{"compound": "amorphous HfO₂ with 6.7 OH/nm²", "system": "(cyclopentadienyl)tris(dimethylamido)hafnium adsorbed on a full inhibitor layer of trimethoxy(phenyl)silane (bound by SiPh(OMe)3 + H* → SiC8H11O2* + CH4O; 2.5 per nm²), less one molecule per cell,, slab cell with a surface area of 1.19 nm²", "method": "transition-state theory on ωB97M-V//r2SCAN+rVV10", "remark": "not checked against measurements; one patch of a glass that a learned potential made; the reference layer relaxed to a lower form; with estimated vibrations", "Arrhenius desorption activation energy of the intact molecule at 250 °C [eV]": 1.15, "log10 k_des (k_des in s⁻¹) for desorption of the intact molecule at 150 °C": 5.4, "log10 k_des (k_des in s⁻¹) for desorption of the intact molecule at 250 °C": 8.1, "log10 k_des (k_des in s⁻¹) for desorption of the intact molecule at 350 °C": 9.8}